We ran r²SCAN+rVV10 on Ru2P2S [P21/c] and found that its ΔE_f is -0.65 eV per atom.
When BaPbZr2O6 [Imm2] is calculated with AFQMC on cohesion (with the RPA's size correction), the cohesive energy from auxiliary-field quantum Monte Carlo is 6.59 eV per atom and the correlation share of E_coh is 36 %.